Computed values

Calculations on a Zn atom (bonded to 4 O; 2.66 Å from the defect) at interstitial H (charge +1; as a hydroxyl; nearest metals In at 2.5 Å, Zn at 2.6 Å, In at 2.6 Å, Zn at 2.7 Å and Ga at 2.9 Å) in InGaZnO4 in a low-density amorphous state at 5.53 g/cm³ with LAK on r2SCAN geometries (remark: such values missed their lab check; a learned potential made the glass; includes a lasting rearrangement of the glass) yield a zinc-67 quadrupolar coupling C_Q of -36.5 MHz.